Computed values

compound; case; functional; result
the reaction CH3CH(CH2)OH* → CH3C(CH2)OH* + H* on Mo(110); -; rev-vdW-DF2; "C–H distance in the transition state, breaking bond 1.44 Å; ν‡ (magnitude of the imaginary frequency, fixed slab) 799 cm⁻¹; net Bader charge of the adsorbate at the transition state -0.70 e; ΔZPE‡ (forward) -0.17 eV"
reaction Ru(C2H5)Cp(CO)2* + O* → Ru(C2H4)Cp(CO)2* + OH* on Ru(0001) precovered with 7.5 O per nm²; 1.59 nm² surface supercell; rev-vdW-DF2; "C–H distance in the transition state, breaking bond 1.38 Å; hydrogen-oxygen distance in the activated complex (bond being formed) 1.27 Å; ν‡ (magnitude of the imaginary frequency, fixed slab) 1527 cm⁻¹; net Bader charge of the adsorbate at the transition state -0.75 e; ΔZPE‡ (forward) -0.17 eV"